Computed values

We ran DFT (r2SCAN) on cleavage fracture along a (111) sheet of F_i defects in aluminum in No. 225 (1 F per 4 primitive in-plane unit cells (planar density 3.63 × 10¹⁴ cm⁻²), electrically neutral cell, fracture plane between layers initially 2.30 Å apart) and found that its rigid decohesion energy at an opening of 0.25 Å is 0.063 J m⁻², its rigid decohesion energy at an opening of 0.45 Å is 0.165 J m⁻², its rigid decohesion energy at an opening of 0.5 Å is 0.192 J m⁻², its rigid decohesion energy at an opening of 0.65 Å is 0.273 J m⁻², its rigid decohesion energy at an opening of 0.9 Å is 0.402 J m⁻² and its rigid decohesion energy at an opening of 1.4 Å is 0.618 J m⁻². We ran DFT (r2SCAN) on brittle cleavage parallel to the (0001) crystallographic plane of zirconium diboride in No. 191 (AlB2-type lattice, fracture surfaces ending in Zr and B respectively, their top layers 1.78 Å apart in the bulk) (remark: r2SCAN probably overstates the clean faces' magnetism) and found that its rigid decohesion energy at an opening of 0.15 Å is 0.183 J m⁻², its rigid decohesion energy at an opening of 0.3 Å is 0.639 J m⁻², its rigid decohesion energy at an opening of 0.45 Å is 1.240 J m⁻², its rigid decohesion energy at an opening of 0.6 Å is 1.936 J m⁻², its rigid decohesion energy at an opening of 0.69 Å is 2.369 J m⁻² and its rigid decohesion energy at an opening of 0.8 Å is 2.897 J m⁻². When cleavage fracture along a (111) sheet of F_i defects in copper in No. 225 (1 F per 4 primitive in-plane unit cells (planar density 4.52 × 10¹⁴ cm⁻²), electrically neutral cell, fracture plane between layers initially 2.06 Å apart) is calculated with DFT (r2SCAN), the rigid decohesion energy at an opening of 0.25 Å is 0.104 J m⁻², the rigid decohesion energy at an opening of 0.45 Å is 0.260 J m⁻², the rigid decohesion energy at an opening of 0.65 Å is 0.425 J m⁻², the rigid decohesion energy at an opening of 0.9 Å is 0.612 J m⁻², the rigid decohesion energy at an opening of 1.4 Å is 0.891 J m⁻² and the rigid decohesion energy at an opening of 2.2 Å is 1.115 J m⁻². We ran DFT (r2SCAN) on cleavage on the (10-10) plane of Be in P63/mmc (cut between atomic planes 1.31 Å apart) and found that its rigid decohesion energy at an opening of 0.15 Å is 0.153 J m⁻², its rigid decohesion energy at an opening of 0.3 Å is 0.528 J m⁻², its rigid decohesion energy at an opening of 0.45 Å is 1.013 J m⁻², its rigid decohesion energy at an opening of 0.54 Å is 1.323 J m⁻², its rigid decohesion energy at an opening of 0.6 Å is 1.531 J m⁻² and its rigid decohesion energy at an opening of 0.8 Å is 2.188 J m⁻². We ran DFT (r2SCAN) on brittle cleavage parallel to the (11-20) crystallographic plane of tantalum mononitride in No. 187 (WC-type, cleaved between atomic planes spaced 1.47 Å apart, both surfaces Ta/N-terminated) (remark: r2SCAN probably overstates the clean faces' magnetism) and found that its rigid decohesion energy at an opening of 1.05 Å is 5.621 J m⁻², its rigid decohesion energy at an opening of 1.4 Å is 6.802 J m⁻², its rigid decohesion energy at an opening of 1.9 Å is 7.480 J m⁻², its rigid decohesion energy at an opening of 2.6 Å is 7.753 J m⁻², its rigid decohesion energy at an opening of 3.6 Å is 7.881 J m⁻² and its unrelaxed W_sep at large separation is 7.937 J m⁻². When cleavage on the (211) plane of RuAl in Pm-3m (cut between atomic planes 1.22 Å apart, with Ru and Al outermost on both sides) is calculated with DFT (r2SCAN) (remark: r2SCAN probably overstates the clean faces' magnetism), the rigid decohesion energy at an opening of 1.4 Å is 3.865 J m⁻², the rigid decohesion energy at an opening of 1.9 Å is 4.701 J m⁻², the rigid decohesion energy at an opening of 2.6 Å is 5.306 J m⁻², the rigid decohesion energy at an opening of 3.6 Å is 5.600 J m⁻² and the unrelaxed W_sep at large separation is 5.694 J m⁻². When cleavage fracture along a (0001) sheet of H_i defects in silicon carbide in No. 186 (4H polytype, H coverage 24.4 nm⁻² (2 per primitive surface cell), charge-neutral cell, cleaved between atomic planes spaced 1.89 Å apart, one face Si-terminated and the other C-terminated) is calculated with DFT (r2SCAN) (remark: may depend on the slab's thickness; the guests by themselves already part the crystal), the unrelaxed W_sep at large separation is 0.094 J m⁻². When brittle cleavage parallel to the (11-20) crystallographic plane of ruthenium metal in No. 194 (cleaved between atomic layers spaced 1.35 Å apart) is calculated with DFT (r2SCAN) (remark: r2SCAN probably overstates the clean faces' magnetism), the rigid decohesion energy at an opening of 0.15 Å is 0.198 J m⁻², the rigid decohesion energy at an opening of 0.3 Å is 0.668 J m⁻², the rigid decohesion energy at an opening of 0.45 Å is 1.277 J m⁻², the rigid decohesion energy at an opening of 0.6 Å is 1.943 J m⁻², the rigid decohesion energy at an opening of 0.8 Å is 2.835 J m⁻² and the rigid decohesion energy at an opening of 1.05 Å is 3.868 J m⁻². We ran DFT (PBEsol) on cleavage through a sheet of As on Co sites in the (0001) plane of Co in P63/mmc (4.78 As per nm² or 1 per 4 primitive cells of the plane, neutral cell, cut between atomic planes 1.98 Å apart) and found that its rigid decohesion energy at an opening of 2.2 Å is 3.840 J m⁻² and its unrelaxed W_sep at large separation is 4.106 J m⁻². When cleavage on the (103) plane of MoSi2 in I4/mmm (C11b structure, cut between atomic planes 2.00 Å apart, with Mo and Si outermost on both sides) is calculated with DFT (r2SCAN) (remark: r2SCAN probably overstates the clean faces' magnetism), the rigid decohesion energy at an opening of 0.15 Å is 0.193 J m⁻², the rigid decohesion energy at an opening of 0.3 Å is 0.663 J m⁻², the rigid decohesion energy at an opening of 0.45 Å is 1.275 J m⁻², the rigid decohesion energy at an opening of 0.53 Å is 1.625 J m⁻², the rigid decohesion energy at an opening of 0.6 Å is 1.932 J m⁻² and the rigid decohesion energy at an opening of 0.8 Å is 2.754 J m⁻². We ran DFT (r2SCAN) on brittle cleavage parallel to the (110) crystallographic plane of cadmium telluride in No. 216 (cadmium and tellurium in the top layer of each fracture surface, split between planes spaced 2.32 Å apart) and found that its rigid decohesion energy at an opening of 1.4 Å is 0.726 J m⁻², its rigid decohesion energy at an opening of 1.9 Å is 0.870 J m⁻², its rigid decohesion energy at an opening of 2.6 Å is 0.970 J m⁻², its rigid decohesion energy at an opening of 3.6 Å is 1.011 J m⁻² and its unrelaxed W_sep at large separation is 1.027 J m⁻². We ran DFT (r2SCAN) on cleavage fracture along a (111) sheet of N_i defects in silicon in No. 227 (1 N per 4 primitive in-plane unit cells (planar density 1.95 × 10¹⁴ cm⁻²), electrically neutral cell, fracture plane between layers initially 2.36 Å apart) and found that its unrelaxed W_sep at large separation is 3.135 J m⁻². When cleavage fracture on a (111) plane decorated with Al_Rh substitutional defects in rhodium metal in No. 225 (1 Al per 4 primitive in-plane unit cells (planar density 4.0 × 10¹⁴ cm⁻²), electrically neutral cell, fracture plane between layers initially 2.19 Å apart) is calculated with DFT (r2SCAN), the rigid decohesion energy at an opening of 0.25 Å is 0.435 J m⁻², the rigid decohesion energy at an opening of 0.45 Å is 1.083 J m⁻², the rigid decohesion energy at an opening of 0.65 Å is 1.757 J m⁻², the rigid decohesion energy at an opening of 0.9 Å is 2.497 J m⁻², the rigid decohesion energy at an opening of 1.4 Å is 3.514 J m⁻² and the rigid decohesion energy at an opening of 2.2 Å is 4.235 J m⁻². We ran r²SCAN+rVV10 on cleavage on the (0001) plane of MoS2 in P63/mmc (2H polytype, cut between atomic planes 3.10 Å apart, with S outermost on both sides) and found that its rigid decohesion energy at an opening of 1.05 Å is 0.156 J m⁻², its rigid decohesion energy at an opening of 1.4 Å is 0.206 J m⁻², its rigid decohesion energy at an opening of 1.9 Å is 0.259 J m⁻², its rigid decohesion energy at an opening of 2.6 Å is 0.305 J m⁻², its rigid decohesion energy at an opening of 3.6 Å is 0.342 J m⁻² and its unrelaxed W_sep at large separation is 0.396 J m⁻². We ran DFT (r2SCAN) on brittle cleavage parallel to the (311) crystallographic plane of magnesia in No. 225 (interlayer spacing 0.63 Å at the cut, O termination on one face and Mg on the other) and found that its rigid decohesion energy at an opening of 1.4 Å is 4.939 J m⁻², its rigid decohesion energy at an opening of 1.9 Å is 6.432 J m⁻², its rigid decohesion energy at an opening of 2.6 Å is 7.355 J m⁻² and its rigid decohesion energy at an opening of 3.6 Å is 7.797 J m⁻². We ran DFT (r2SCAN) on brittle cleavage parallel to the (111) crystallographic plane of titanium monocarbide in No. 225 (interlayer spacing 1.25 Å at the cut, C termination on one face and Ti on the other) (remark: r2SCAN probably overstates the clean faces' magnetism) and found that its rigid decohesion energy at an opening of 1.05 Å is 6.662 J m⁻², its rigid decohesion energy at an opening of 1.4 Å is 8.739 J m⁻², its rigid decohesion energy at an opening of 1.9 Å is 10.593 J m⁻², its rigid decohesion energy at an opening of 2.6 Å is 11.727 J m⁻², its rigid decohesion energy at an opening of 3.6 Å is 12.087 J m⁻² and its unrelaxed W_sep at large separation is 12.360 J m⁻². We ran DFT (r2SCAN) on brittle cleavage parallel to the (110) crystallographic plane of IrAl in No. 221 (iridium and aluminum in the top layer of each fracture surface, split between planes spaced 2.12 Å apart) and found that its rigid decohesion energy at an opening of 0.15 Å is 0.173 J m⁻², its rigid decohesion energy at an opening of 0.3 Å is 0.570 J m⁻², its rigid decohesion energy at an opening of 0.45 Å is 1.053 J m⁻², its rigid decohesion energy at an opening of 0.6 Å is 1.548 J m⁻², its rigid decohesion energy at an opening of 0.8 Å is 2.155 J m⁻² and its rigid decohesion energy at an opening of 1.05 Å is 2.788 J m⁻².